Computed values

tetragonal Zr4GaB [P4/mcc], at 2.5 GPa
functional: r²SCAN
volume strain εV: -2.005 %

rhombohedral Rh2Pt3Cu2 [R3m], at 16 GPa
functional: r²SCAN
volume strain εV: -5.629 %

tetragonal CZTS [I-4], at 8 GPa
functional: HSE06
volume strain εV: -8.608 %

tetragonal strontium zirconate [I4/mcm], at 12 GPa
functional: r²SCAN
volume strain εV: -6.491 %

trigonal Cd3ZnS3Te [P3m1], at 1 GPa
functional: HSE06
volume strain εV: -1.791 %

trigonal LaLuAl2O6 [P-3m1], at 15 GPa
functional: HSE06
volume strain εV: -7.144 %

trigonal SnTi3C2Se2 [P3m1], at 2 GPa
functional: r²SCAN
volume strain εV: -2.444 %

tetragonal CePtSi [I41md], at 4.5 GPa
functional: r²SCAN
volume strain εV: -3.256 %

trigonal In4NPBi2 [P3m1], at 8 GPa
functional: PBEsol
volume strain εV: -14.21 %

orthorhombic Ca2In [Cmcm], at 3 GPa
functional: r²SCAN
remark: doubtful: the cells may differ in a second way, such as a distortion that only some of them made, so their differences needn't come from the stated change
volume strain εV: -11.41 %

trigonal SnZnSe2 [P3m1], at 6 GPa
functional: r²SCAN+D3(BJ)
volume strain εV: -12.96 %

Mn2NiMoO6 [R3], at 8 GPa
functional: r²SCAN
remark: doubtful
volume strain εV: -3.802 %

rhombohedral TiHfN2 [R-3m], at 8 GPa
functional: r²SCAN
volume strain εV: -2.687 %

rhombohedral tin disulfide [R-3m], at 1 GPa
functional: r²SCAN+D3(BJ)
volume strain εV: -3.219 %

trigonal SnY4S7 [P-3m1], at 0.5 GPa
functional: r²SCAN+rVV10
volume strain εV: -1.387 %

monoclinic C8H7NO2 [P21], at 1 GPa
functional: r²SCAN+D3(BJ)
volume strain εV: -8.641 %

Pb2SnTi3O9 [P4/mmm], at 6 GPa
functional: r²SCAN
volume strain εV: -2.885 %

trigonal Mn6CN2 [P-31m], at 5 GPa
functional: PBEsol
volume strain εV: -1.925 %

BaLuP2O8 [P-3m1], at 4 GPa
functional: r²SCAN
volume strain εV: -5.144 %

tetragonal Fe2Ni9As [P4/mmm], at 7.5 GPa
functional: PBEsol
volume strain εV: -3.174 %

ZrNiGe [P4/nmm], at 15 GPa
functional: r²SCAN
volume strain εV: -7.797 %

tetragonal NiAu3In [I4mm], at 10 GPa
functional: r²SCAN
volume strain εV: -6.083 %

Al6NP4As [P3m1], at 2 GPa
functional: HSE06
volume strain εV: -2.003 %

rhombohedral Ti5Si [R32], at 2.5 GPa
functional: r²SCAN
volume strain εV: -1.880 %

tetragonal Ru2NiCuAl2 [P4mm], at 10 GPa
functional: r²SCAN
volume strain εV: -4.269 %

La2NiSnO6 [P4/mmm], at 4.5 GPa
functional: r²SCAN
volume strain εV: -2.388 %

tetragonal Ti5Co3 [P4/mmm], at 6 GPa
functional: r²SCAN
volume strain εV: -3.834 %

trigonal Ga7AlTe3Se5 [P3m1], at 4 GPa
functional: HSE06+D3
volume strain εV: -11.03 %

PbSi7C3Ge5 [R3m], at 8 GPa
functional: r²SCAN
volume strain εV: -7.080 %

tetragonal Fe5Pt4Ni4 [I4/m], at 8 GPa
functional: PBEsol
volume strain εV: -3.417 %

trigonal In7GaSb5As3 [P3m1], at 8 GPa
functional: r²SCAN
volume strain εV: -11.85 %

rhombohedral Ge5Si5C4 [R3m], at 8 GPa
functional: r²SCAN
volume strain εV: -7.033 %